zinc blende AlAs [F-43m, no. 216]
functional: DFT-HSE06
valence-band N_v*K* at the HSE06 level: 2.1
smallest principal hole effective mass (HSE06): 0.56 m_0
maximum effective mass of holes over all directions with the HSE06 hybrid functional: 0.56 m_0
minimum same-k energy spacing between the topmost valence band and the next near the valence band maximum in HSE06: 0.00 eV
assured hole Fermi surface complexity factor (HSE06): 2.1
assured HSE06 hole DOS effective mass: 0.92 m_0

CdBeSe2 [I-42d]
functional: DFT-HSE06
valence-band N_v*K* at the HSE06 level: 0.9
smallest principal hole effective mass (HSE06): 0.58 m_0
maximum effective mass of holes over all directions with the HSE06 hybrid functional: 0.73 m_0
minimum same-k energy spacing between the topmost valence band and the next near the valence band maximum in HSE06: 0.05 eV
assured hole Fermi surface complexity factor (HSE06): 0.9
assured HSE06 hole DOS effective mass: 0.64 m_0

Ag2MgSn2Cl8 [C2]
functional: DFT-HSE06
valence-band N_v*K* at the HSE06 level: 1.9
smallest principal hole effective mass (HSE06): 3.52 m_0
maximum effective mass of holes over all directions with the HSE06 hybrid functional: 8.15 m_0
minimum same-k energy spacing between the topmost valence band and the next near the valence band maximum in HSE06: 0.12 eV
assured hole Fermi surface complexity factor (HSE06): 1.9
assured HSE06 hole DOS effective mass: 5.90 m_0

monoclinic BaPbS2 [P21/c, no. 14]
functional: DFT-HSE06
valence-band N_v*K* at the HSE06 level: 1.7
smallest principal hole effective mass (HSE06): 0.41 m_0
maximum effective mass of holes over all directions with the HSE06 hybrid functional: 0.74 m_0
minimum same-k energy spacing between the topmost valence band and the next near the valence band maximum in HSE06: 0.00 eV
assured hole Fermi surface complexity factor (HSE06): 1.7
assured HSE06 hole DOS effective mass: 0.76 m_0

half-Heusler HfIrSb
functional: DFT-HSE06
valence-band N_v*K* at the HSE06 level: 2.3
smallest principal hole effective mass (HSE06): 0.54 m_0
maximum effective mass of holes over all directions with the HSE06 hybrid functional: 0.54 m_0
minimum same-k energy spacing between the topmost valence band and the next near the valence band maximum in HSE06: 0.00 eV
assured hole Fermi surface complexity factor (HSE06): 2.3
assured HSE06 hole DOS effective mass: 0.94 m_0

Mg6SbAsN2 [Fm-3m]
functional: DFT-HSE06
valence-band N_v*K* at the HSE06 level: 1.9
smallest principal hole effective mass (HSE06): 0.42 m_0
maximum effective mass of holes over all directions with the HSE06 hybrid functional: 0.42 m_0
minimum same-k energy spacing between the topmost valence band and the next near the valence band maximum in HSE06: 0.00 eV
assured hole Fermi surface complexity factor (HSE06): 1.9
assured HSE06 hole DOS effective mass: 0.65 m_0

monoclinic CaMg2AsP [P21/c, no. 14]
functional: DFT-HSE06
valence-band N_v*K* at the HSE06 level: 1.2
smallest principal hole effective mass (HSE06): 0.23 m_0
maximum effective mass of holes over all directions with the HSE06 hybrid functional: 0.98 m_0
minimum same-k energy spacing between the topmost valence band and the next near the valence band maximum in HSE06: 0.06 eV
assured hole Fermi surface complexity factor (HSE06): 1.2
assured HSE06 hole DOS effective mass: 0.52 m_0

tetragonal BeCdSn2P4 [I-4, no. 82]
functional: DFT-HSE06
valence-band N_v*K* at the HSE06 level: 1.2
smallest principal hole effective mass (HSE06): 0.39 m_0
maximum effective mass of holes over all directions with the HSE06 hybrid functional: 0.47 m_0
minimum same-k energy spacing between the topmost valence band and the next near the valence band maximum in HSE06: 0.06 eV
assured hole Fermi surface complexity factor (HSE06): 1.2
assured HSE06 hole DOS effective mass: 0.47 m_0

tetragonal Th2N2Te [P42/nmc, no. 137]
functional: DFT-HSE06
valence-band N_v*K* at the HSE06 level: 11.3
smallest principal hole effective mass (HSE06): 0.64 m_0
maximum effective mass of holes over all directions with the HSE06 hybrid functional: 4.19 m_0
minimum same-k energy spacing between the topmost valence band and the next near the valence band maximum in HSE06: 0.00 eV
assured hole Fermi surface complexity factor (HSE06): 3.8
assured HSE06 hole DOS effective mass: 2.23 m_0

monoclinic MgZn2Be3Te6 [C2, no. 5]
functional: DFT-HSE06
valence-band N_v*K* at the HSE06 level: 1.8
smallest principal hole effective mass (HSE06): 0.46 m_0
maximum effective mass of holes over all directions with the HSE06 hybrid functional: 0.50 m_0
minimum same-k energy spacing between the topmost valence band and the next near the valence band maximum in HSE06: 0.01 eV
assured hole Fermi surface complexity factor (HSE06): 1.8
assured HSE06 hole DOS effective mass: 0.70 m_0

monoclinic Zn2Be4SeS5 [Cm, no. 8]
functional: DFT-HSE06
valence-band N_v*K* at the HSE06 level: 1.1
smallest principal hole effective mass (HSE06): 0.35 m_0
maximum effective mass of holes over all directions with the HSE06 hybrid functional: 1.40 m_0
assured hole Fermi surface complexity factor (HSE06): 1.1
assured HSE06 hole DOS effective mass: 0.72 m_0

monoclinic TlGeCl3 [P21/m, no. 11]
functional: DFT-HSE06
valence-band N_v*K* at the HSE06 level: 3.2
smallest principal hole effective mass (HSE06): 1.02 m_0
maximum effective mass of holes over all directions with the HSE06 hybrid functional: 5.34 m_0
minimum same-k energy spacing between the topmost valence band and the next near the valence band maximum in HSE06: 0.00 eV
assured hole Fermi surface complexity factor (HSE06): 3.2
assured HSE06 hole DOS effective mass: 3.77 m_0